When an In atom (with a share of the trapped electrons; neighbours O at 2.14, 2.17 and 2.20 Å; nearest metal Ga at 2.71 Å; 5.78 Å from the defect) at interstitial H (charge -1; as a hydroxyl; nearest metals Zn at 2.5 Å, In at 2.7 Å, Zn at 2.7 Å, In at 3.0 Å and Ga at 3.1 Å) in amorphous oxide with a metal composition of In:Ga:Zn = 2:2:1 is calculated with DFT (r2SCAN) (remark: a learned potential made the glass; metals trap two of the electrons, and in HSE06 such forms are almost never as stable as charge +1), the gain ΔNs in sphere-integrated s-state occupation, referenced to the same atom in the defect-free system is 0.16.
We ran DFT (r2SCAN) on a Ga atom (with a share of the trapped electrons; neighbours O at 1.86, 1.91 and 1.97 Å; nearest metal Ga at 2.63 Å; 1.52 Å from the defect) at an O vacancy (charge 0; the missing O was bonded to 2 Ga and 1 Zn; nearest metals Ga at 1.4 Å, Ga at 1.5 Å, Zn at 2.1 Å, Ga at 2.8 Å and Ga at 3.7 Å) in amorphous oxide with a metal composition of In:Ga:Zn = 2:1:1 (remark: a learned potential made the glass) and found that its gain ΔNs in sphere-integrated s-state occupation, referenced to the same atom in the defect-free system is 0.08.
We ran DFT (r2SCAN) on a Ga atom (with a share of the trapped electrons; neighbours O at 1.84, 1.91 and 1.91 Å; nearest metal In at 2.64 Å; 1.71 Å from the defect) at an O vacancy holding one H (charge -1; as H on metal; the missing O was bonded to 1 In, 1 Ga and 1 Zn; nearest metals In at 1.6 Å, Ga at 1.7 Å, Zn at 2.5 Å, Zn at 2.7 Å and Ga at 3.7 Å) in InGaZnO₄ in the amorphous phase (remark: a learned potential made the glass; metals trap two of the electrons, and in HSE06 such forms are almost never as stable as charge +1) and found that its gain ΔNs in sphere-integrated s-state occupation, referenced to the same atom in the defect-free system is 0.07.
We ran DFT (r2SCAN) on an In atom (with a share of the trapped electrons; neighbours O at 2.10, 2.16, 2.21 and 2.26 Å; nearest metal Ga at 2.53 Å; 4.94 Å from the defect) at interstitial H (charge -1; as a hydroxyl; nearest metals Ga at 2.6 Å, In at 2.6 Å, In at 2.6 Å, In at 2.7 Å and In at 3.2 Å) in amorphous In-Ga oxide (In:Ga = 1:1) (remark: a learned potential made the glass; it may ionize in a larger cell; metals trap two of the electrons, and in HSE06 such forms are almost never as stable as charge +1) and found that its gain ΔNs in sphere-integrated s-state occupation, referenced to the same atom in the defect-free system is 0.12.
We ran DFT (r2SCAN) on an In atom (with a share of the trapped electrons; neighbours O at 2.10, 2.30 and 2.33 Å; nearest metal Zn at 2.58 Å; 3.13 Å from the defect) at interstitial H (charge -1; as a hydroxyl; nearest metals Zn at 2.3 Å, Zn at 2.4 Å, Zn at 2.5 Å, In at 2.8 Å and Zn at 3.0 Å) in amorphous In-Zn oxide (In:Zn = 1:2) (remark: a learned potential made the glass; metals trap two of the electrons, and in HSE06 such forms are almost never as stable as charge +1) and found that its gain ΔNs in sphere-integrated s-state occupation, referenced to the same atom in the defect-free system is 0.18.
We ran DFT (r2SCAN) on a Ga atom (with a share of the trapped electrons; neighbours O at 1.86, 1.95 and 1.96 Å; H at 1.90 Å; nearest metal Ga at 2.48 Å; 1.52 Å from the defect) at an O vacancy holding one H (charge -1; as H on metal; the missing O was bonded to 3 Ga; nearest metals Ga at 1.5 Å, Ga at 1.7 Å, Ga at 2.1 Å, Ga at 3.2 Å and Ga at 3.4 Å) in amorphous ternary oxide containing gallium and zinc in a mole ratio of 5 to 1 (remark: a learned potential made the glass; metals trap two of the electrons, and in HSE06 such forms are almost never as stable as charge +1) and found that its gain ΔNs in sphere-integrated s-state occupation, referenced to the same atom in the defect-free system is 0.06.
When an In atom (with a share of the trapped electrons; neighbours O at 2.09, 2.12 and 2.34 Å; nearest metal Zn at 2.95 Å; 3.65 Å from the defect) at interstitial H (charge -1; as a hydroxyl; nearest metals Zn at 2.7 Å, In at 2.7 Å, In at 2.8 Å, Zn at 2.8 Å and In at 3.0 Å) in amorphous ternary oxide containing indium and zinc in a mole ratio of 1 to 1 is calculated with DFT (r2SCAN) (remark: a learned potential made the glass; it may ionize in a larger cell; metals trap two of the electrons, and in HSE06 such forms are almost never as stable as charge +1; includes a lasting rearrangement of the glass), the gain ΔNs in sphere-integrated s-state occupation, referenced to the same atom in the defect-free system is 0.21.
We ran DFT (r2SCAN) on an In atom (with a share of the trapped electrons; neighbours O at 2.20, 2.21, 2.23 and 2.23 Å; nearest metal In at 2.99 Å; 1.8 Å from the defect) at an O vacancy (charge 0; the missing O was bonded to 4 In; nearest metals In at 1.8 Å, In at 2.2 Å, In at 2.3 Å, In at 2.5 Å and In at 3.7 Å) in amorphous oxide with a metal composition of In:Ga:Zn = 5:1:3 (remark: a learned potential made the glass) and found that its gain ΔNs in sphere-integrated s-state occupation, referenced to the same atom in the defect-free system is 0.15.
We ran DFT (r2SCAN) on an In atom (with a share of the trapped electrons; neighbours O at 2.16, 2.20, 2.25 and 2.27 Å; nearest metal In at 2.78 Å; 1.99 Å from the defect) at an O vacancy holding one H (charge -1; as H on metal; the missing O was bonded to 3 In; nearest metals In at 1.8 Å, In at 2.0 Å, In at 2.5 Å, Zn at 2.6 Å and In at 3.6 Å) in amorphous In-Ga-Zn oxide (In:Ga:Zn = 3:1:1) (remark: a learned potential made the glass; metals trap two of the electrons, and in HSE06 such forms are almost never as stable as charge +1) and found that its gain ΔNs in sphere-integrated s-state occupation, referenced to the same atom in the defect-free system is 0.12.
When an In atom (with a share of the trapped electrons; neighbours O at 2.13, 2.14, 2.17 and 2.20 Å; nearest metal Zn at 2.68 Å; 2.29 Å from the defect) at an O vacancy (charge 0; the missing O was bonded to 1 In and 4 Zn; nearest metals Zn at 1.7 Å, Zn at 1.7 Å, In at 2.3 Å, Zn at 2.3 Å and Zn at 2.4 Å) in amorphous ternary oxide containing indium and zinc in a mole ratio of 1 to 5 is calculated with DFT (r2SCAN) (remark: a learned potential made the glass; it may ionize in a larger cell), the gain ΔNs in sphere-integrated s-state occupation, referenced to the same atom in the defect-free system is 0.07.
We ran DFT (r2SCAN) on an In atom (with a share of the trapped electrons; neighbours O at 2.13, 2.15, 2.16 and 2.37 Å; nearest metal Zn at 2.78 Å; 2.76 Å from the defect) at an O vacancy holding one H (charge -1; as H on metal; the missing O was bonded to 2 In and 2 Zn; nearest metals In at 2.1 Å, Zn at 2.2 Å, Zn at 2.3 Å, In at 2.4 Å and In at 2.8 Å) in amorphous oxide with a metal composition of In:Ga:Zn = 4:2:3 (remark: a learned potential made the glass; it may ionize in a larger cell; metals trap two of the electrons, and in HSE06 such forms are almost never as stable as charge +1) and found that its gain ΔNs in sphere-integrated s-state occupation, referenced to the same atom in the defect-free system is 0.08.
When a Zn atom (with a share of the trapped electrons; neighbours O at 2.08, 2.10, 2.14 and 2.20 Å; nearest metal Zn at 2.52 Å; 4.44 Å from the defect) at interstitial H (charge -1; as a hydroxyl; nearest metals Ga at 2.4 Å, Zn at 2.5 Å, Zn at 2.5 Å, Zn at 2.6 Å and Zn at 3.0 Å) in amorphous ternary oxide containing gallium and zinc in a mole ratio of 1 to 2 is calculated with DFT (r2SCAN) (remark: a learned potential made the glass; it may ionize in a larger cell; metals trap two of the electrons, and in HSE06 such forms are almost never as stable as charge +1), the gain ΔNs in sphere-integrated s-state occupation, referenced to the same atom in the defect-free system is 0.05.